Calculated properties

Formula, Space group, System, Functional, Remark, Electron affinity [eV]
Mo2WSe6, -, two-dimensional crystal, LAK, -, 3.63
cubic NaKRbSb, No. 216, "(110)-oriented surface, 14.4 Å film", HISS, -, 1.46
rhombohedral BiLuO2, No. 166, "(11-20)-oriented surface, 6.8 Å film", HSE06, doubtful, 2.45
tetragonal HgPtCs2Br6, No. 139, "(100)-oriented surface, 7.8 Å film", PBEsol, -, 4.18
tetragonal GaIn2AsSb2, No. 119, "(100)-oriented surface, 11.0 Å film", r²SCAN+D3(BJ), -, 4.02
tetragonal Sn4CdTe5, No. 79, "(110)-oriented surface, 7.0 Å film", r²SCAN+SOC, -, 3.82
orthorhombic WLa2N4, No. 70, "(010)-oriented surface, 5.3 Å film", PBEsol, -, 3.24
monoclinic Ge2Si3, No. 15, "(110)-oriented surface, 14.0 Å film, hydrogen-capped", PBEsol, -, 3.71
orthorhombic Na2KP, No. 59, "(100)-oriented surface, 19.6 Å film", PBEsol+D3(BJ), -, 2.54
La2Ti2O7 (lanthanum dititanate), -, "(110) slab, about 12 Å thick (on the ordered crystal's own axes), with S for the outermost O", r2SCAN, -, 3.13
monoclinic BiPbO2F, No. 11, "(001)-oriented surface, 14.4 Å film", PBEsol, -, 2.31
rhombohedral TlAgO2, No. 166, "(11-20)-oriented surface, 6.9 Å film", PBEsol, -, 5.26
rhombohedral Ni2TiHfSi2, No. 160, "(11-20)-oriented surface, 7.9 Å film", PBEsol, -, 3.99
trigonal Pd2ZrBaSb2, No. 164, "(11-20)-oriented surface, 9.1 Å film", HSE06, -, 3.44
rhombohedral Al4GaAsSb4, No. 160, "(11-20)-oriented surface, 4.3 Å film", vdW-DF-cx, -, 3.78
laurionite-type BaHOCl, -, "(010)-oriented surface, 7.1 Å film", HSE12, -, 0.83